DFT results

Task: estimate the LAK on r2SCAN geometries result for a Ga atom (bonded to 4 O; 3.75 Å from the defect) at an O vacancy (charge 0; the missing O was bonded to 1 Ga and 2 Zn; nearest metals Zn at 1.6 Å, Ga at 1.6 Å, Zn at 2.2 Å, Zn at 2.6 Å and Ga at 3.3 Å) in amorphous In-Ga-Zn oxide (In:Ga:Zn = 1:3:6) (remark: such values missed their lab check; a learned potential made the glass).
Answer: quadrupole coupling C_Q of ⁷¹Ga -9.2 MHz

Q: What does RPBE on r2SCAN geometries give for V-for-Ru substitution in amorphous Ru₅₀Ta₅₀ (averaged over the different sites) (remark: not checked against measurements; a learned potential made the glass; only 2 sites gave a value)?
A: The substitution energy (against bulk V and bulk Ru) is 0.17 eV.

Task: estimate the r2SCAN+rVV10 result for a loss peak (mostly the antisymmetric N-H stretch of NH2 bonded to Si) in the infrared difference spectrum (after less before, reacting groups only, field normal to the surface, 20 cm-1 line width) of the step N-H* + HfCl4 → N-HfCl3* + HCl on fully passivated Si(100)-2×1 with one NH₂ on each dimer atom along one side of the row and one H on each along the other (simulation cell of 1.2 nm²) (remark: the product may have lower forms).
Answer: harmonic wavenumber 3565 cm-1

Q: What does r2SCAN+rVV10//rev-vdW-DF2 give for the reaction Ru(acac)* + H* → Ru* + Hacac* on Al-terminated RuAl(100) (Hacac: acetylacetone (enol), acac: acetylacetonate) (remark: the same calculation in rev-vdW-DF2 missed its lab check; the barrier may be far too high, as the path may not begin at the reactant's lowest pose; only an estimate, as no saddle converged)?
A: The activation barrier from the separately adsorbed reactants is 1.80 eV.

Q: What does r2SCAN on PBEsol geometries give for Os randomly substituted for Al in OsAl (space group Pm3̄m) (12% of Al sites, equivalent to 6.1 per 100 total lattice sites) (remark: run without spin, though such a defect may be magnetic)?
A: The density of states at the Fermi level is 0.67 states/(eV atom).

Q: What does HSE06 hybrid DFT give for a H interstitial defect adjacent to Zr on the Hf site (Hᵢ–Zr(Hf)) in monoclinic HfO₂ (net magnetization 1 μB (q = 0), 0 μB (q = -1), metastable geometry for q = -1) (remark: one charge is never the lowest (negative U); a lower electronic state was found; the host also self-traps holes; such energies were too low in their lab check)?
A: The vertical emission energy if radiative (hole capture at charge -1) is 4.75 eV.

Task: estimate the rev-vdW-DF2 result for a 3-layer stack of GaSe in AbbA BccB AbbA stacking (stacking notation starts at the bottom, capitals mark anions) (remark: not checked against measurements).
Answer: lattice constant (fixed at the lone layer's) 3.783 Å, interlayer binding energy (per interface) 15.63 meV/Å², electrostatic potential step (vacuum above minus below) 0.0 mV and out-of-plane 2D polarization (positive upward) 0.000 pC/m

Q: What does HSE06 hybrid DFT give for Au on the Si site (Au(Si)) in β-Si₃N₄ (space group P6₃/m) (net magnetization 2 μB (q = +1), 1 μB (q = 0)) (remark: the spin is unsure; such energies were too low in their lab check)?
A: The vertical emission energy if radiative (electron capture at charge +1) is 4.79 eV and the vertical photoionization energy (hole release from charge +1) is 0.98 eV.

Q: What does r2SCAN+rVV10 give for a T-phase (P42/nmc) ZrO₂ (101) film with 5 layers of metal ions and vacuum on both sides (reference cell for hkl: 3.6 × 3.6 × 5.2 Å, adsorbate loading per face: 1 H₂O per 45 Å²) (remark: the same calculation in HSE06 missed its lab check; sensitive to the arrangement of H; the k-mesh can miss a band edge)?
A: The ionisation energy (from the bulk band edge, mean of both faces) is 7.21 eV.

Q: What does harmonic transition-state theory on rev-vdW-DF2 give for the reaction Cu(P(CH3)3)* → Cu* + P(CH3)3* on Al-terminated θ-CuAl2(001) precovered with 10.9 Al per nm² (1.46 nm² cell) (remark: this method missed its lab check on clean surfaces' barriers)?
A: The log10 of the forward rate constant in s⁻¹ (200 °C) is 5.6, the log10 of the forward rate constant in s⁻¹ (300 °C) is 6.9, the log10 of the forward rate constant in s⁻¹ (400 °C) is 7.8 and the log10 of the backward rate constant in s⁻¹ (300 °C, per site at unit coverages) is 7.1.

Q: What does ωB97M-V//ωB97X-D3(BJ) give for the gas-phase ion-pair formation e⁻ + MeCHO → HCO⁺ + CH3⁻ + e⁻ (parent molecule: acetaldehyde) (remark: not checked against measurements)?
A: The thermochemical threshold energy at 0 K is 11.74 eV.

Q: What does r2SCAN meta-GGA give for an O atom (bonded to 2 Ga and 1 Zn at 1.89 to 1.92 Å) in gallium zinc oxide (amorphous, 1 Ga per 2 Zn) (melt-quench model no. 1, without defects) (remark: such values missed their lab check; a learned potential made the glass)?
A: The quadrupole coupling C_Q of ¹⁷O is -3.31 MHz and the field-gradient asymmetry η is 0.76.

Task: estimate the r2SCAN+rVV10 result for atomic F adsorbed on α-cristobalite SiO2(101) with 2.4 OSiMe3 and 2.4 OH per nm² (0.61 adsorbates per nm²) (remark: distant slab atoms move, so it may depend on the cell's size; one of several forms of this termination; at best metastable, as a reacted form is lower in r2SCAN+rVV10).
Answer: shortest bond from adsorbate F to surface Si 1.69 Å and shortest hydrogen bond (O-H···F, from the surface's H to the acceptor) 1.99 Å

Task: estimate the ωB97M-V without VV10//ωB97X-D3(BJ) result for gaseous GeH2(NHMe2) (name: (dimethylamine)dihydridogermanium) (remark: not checked against measurements).
Answer: mean static electronic polarizability 11.6 Å³

Q: What does DD-PBE0 on HSE06 geometries give for the Si vacancy (V(Si)) in zinc blende Si₀.₅Ge₀.₅ (an ordered alloy, charge -2, spin 1, about C3v symmetry, nucleus: Si with 4 Ge at 2.40 to 2.41 Å, 2.41 Å from the atom with the most spin, mean of 3 alike) (remark: the ground state is unsure)?
A: The net spin on the atom (in its Voronoi cell) is 0.030 electrons.

Q: What does r2SCAN+rVV10 give for zincblende GaN with 8.33% of the cations replaced by Be and 8.33% of the anions by O (0 GPa, Ga₄₄Be₄N₄₄O₄ quasirandom supercell, single configuration) (remark: not checked against measurements)?
A: The energy relative to the wurtzite phase is 7.2 meV per formula unit.

Task: estimate the rev-vdW-DF2 result for the band of the bend of OH bonded to two Al (the 3rd highest in wavenumber of 3 such; one mode per cell) at the reacting site before the step O-H* + SiMe2(NMe2)2 → O-SiMe2(NMe2)* + HNMe2 on hydroxylated α-Al₂O₃(0001) (15.3 bridging OH/nm²) (simulation cell of 1.4 nm²) (remark: such values missed their lab check in r2SCAN+rVV10; less sure, as it couples to atoms that were held).
Answer: harmonic wavenumber 749 cm-1

Q: What does rev-vdW-DF2 give for the AcBbA BcCaB → AcBbA CaAbC sliding pathway of bilayer α-In₂Se₃ with its four-coordinate sides face to face (with -1% biaxial strain applied, stacking notation starts at the bottom, capitals mark anions) (remark: not checked against measurements; a layer's own planes slip at some shifts, so it may keep its form only by symmetry)?
A: The lattice constant (fixed at the lone layer's with this strain) is 4.016 Å, the change in the electrostatic potential step (vacuum above minus below) is 28.7 mV and the switchable 2D polarization (half the magnitude of the change in the vertical dipole per area) is 0.127 pC/m.

Task: estimate the ωB97M-V/C-PCM//B3LYP-D4 result for the aqueous cleavage of the Nb-N bond of NbO(OH)2-NHNbO(OH)2 (a cluster model of the oxidised surface of a nitride of Nb) by H2O2 (keeping its O-O bond) (3 further explicit waters, etchant at 1 mol/L, a path on which the metal first binds the new group) (remark: this method missed its lab check; in ωB97M-V/SMD it lies below a neighboring minimum, so is no barrier from that side; includes the metal's uptake of water; the metal may hold too few waters; forms with a further bridge, which can be much lower, were left out).
Answer: Gibbs energy of the second transition state relative to the separated reactants (H transfer, 25 °C) -58.0 kJ/mol

Task: estimate the PBEsol + Boltzmann transport result for Si-terminated C54 TiSi2(010) with one adsorbed H atom per cell (cut with its top layer 0.72 Å above the next (Ti) layer, 163 Å² surface cell, with a the shortest axis and c the longest) (remark: the same calculation in r2SCAN missed its lab check on pure metals; the bare face reconstructs in this cell).
Answer: diffuseness 1 - p of electron scattering (share of drift momentum lost, 0 if specular) 0.530, added resistivity times thickness per surface of a thick film (averaged over current directions) 10.26 μΩ cm nm, added resistivity times thickness per surface of a thick film (current along [100]) 7.30 μΩ cm nm, added resistivity times thickness per surface of a thick film (current along [001]) 13.37 μΩ cm nm, diffuse-scattering cross-section per defect 17.6 Å² and rise in resistivity times thickness over the clean surface's, scaled to one defect per nm² 3.40 μΩ cm nm

Q: What does scalar-relativistic r2SCAN give for the Ne–Co pair (neutral atoms, isolated) (lowest state found, E(AB) − E(A) − E(B)) (remark: not checked against measurements; r2SCAN's free Co atom has a configuration that isn't the lowest in CCSD(T))?
A: The interaction energy (2.2 Å apart) is 0.186 eV, the interaction energy (2.4 Å apart) is 0.089 eV and the interaction energy (2.6 Å apart) is 0.041 eV.

Task: estimate the ωB97M-V/SMD//B3LYP-D4 with no outer waters result for aqueous-phase [BF₂(OH)₂]− (tetrahedral, spin multiplicity 1).
Answer: Wiberg bond order from B to F 0.67 and Wiberg bond order from B to hydroxide 0.81

Q: What does r2SCAN meta-GGA give for Cr-substituted polar orthorhombic Hf₀.₅Zr₀.₅O₂ with Cr on 6.25% of cation sites and 1.56% of the O sites vacant to compensate it (zero stress, single Hf₁₅Zr₁₅Cr₂O₆₃ SQS, single domain, axis 1 ∥ long axis, axis 3 ∥ P (fluorite reference)) (remark: not checked against measurements)?
A: The elastic constant C11 is 333 GPa, the elastic constant C22 is 386 GPa, the elastic constant C33 is 370 GPa, the elastic constant C23 is 126 GPa, the elastic constant C13 is 97 GPa and the elastic constant C12 is 133 GPa.

Task: estimate the r2SCAN on r2SCAN+rVV10 geometries result for a surface Al atom (bonded to 6 Al, and to 2 O of the adsorbate; 0.2 Å above the adsorbate-free surface's top heavy atom) beside reacted O3 (split into 3 × O (on Al)) on bare Al(111) (coverage 0.91 per nm²) (remark: other products may be lower).
Answer: Bader charge of Al (ground state) 1.35 e and Bader charge of Al (with the core hole, counting its charge) 0.47 e